Calculated properties

crystal & system & method & remark & In 1s binding energy shift in the initial-state approximation, relative to the In mean in the pristine film [eV] & change in the atom's initial-state In 1s binding energy on introducing the defect [eV] \\
\hline
a-In-Ga-O (cation ratio In:Ga = 2:1) & In atom (bonded to 6 O; 3.23 Å from the defect) at interstitial H (charge -1; as H on metal; nearest metals Ga at 1.8 Å, In at 1.9 Å, Ga at 2.5 Å, Ga at 2.9 Å and Ga at 3.1 Å) & r2SCAN & not checked against measurements; a learned potential made the glass; usually not the lowest form at this charge; without the cell's charged background, about 0.2 eV higher per unit of positive charge; with the core hole its sign may differ & 0.26 & 0.01 \\
amorphous 5:1:6 indium-gallium-zinc oxide & In atom (bonded to 5 O and 1 H; to 5 O without the defect; 2.24 Å from the defect) at an O vacancy with one H 2.7 Å away (charge -1; as H on metal; the missing O was bonded to 1 In, 1 Ga and 1 Zn; the metals nearest to the vacant site are Ga at 1.6 Å, Zn at 1.7 Å, In at 2.3 Å, Zn at 3.2 Å and Zn at 3.7 Å) & r2SCAN & not checked against measurements; a learned potential made the glass; it may ionize in a larger cell; metals trap two of the electrons, and in HSE06 such forms are almost never as stable as charge +1; without the cell's charged background, about 0.2 eV higher per unit of positive charge; with the core hole its sign may differ & -0.39 & -0.02 \\
amorphous 3:2:1 indium-gallium-zinc oxide & In atom (bonded to 4 O; to 5 O without the defect; 3.29 Å from the defect) at interstitial H (charge -1; as H on metal; nearest metals Zn at 1.7 Å, In at 2.0 Å, Ga at 3.0 Å, In at 3.3 Å and Zn at 3.4 Å) & r2SCAN & not checked against measurements; a learned potential made the glass; usually not the lowest form at this charge; includes a lasting rearrangement of the glass; without the cell's charged background, about 0.2 eV higher per unit of positive charge; with the core hole its sign may differ & 0.26 & 0.04 \\
a-In-Ga-O (cation ratio In:Ga = 1:2) & In atom (bonded to 6 O; 3.51 Å from the defect) at an O vacancy (charge +2; the missing O was bonded to 2 In and 1 Ga; nearest metals Ga at 2.2 Å, In at 2.5 Å, Ga at 2.5 Å, In at 2.9 Å and In at 3.5 Å) & r2SCAN & not checked against measurements; a learned potential made the glass; without the cell's charged background, about 0.2 eV higher per unit of positive charge; with the core hole its sign may differ & -0.20 & 0.08 \\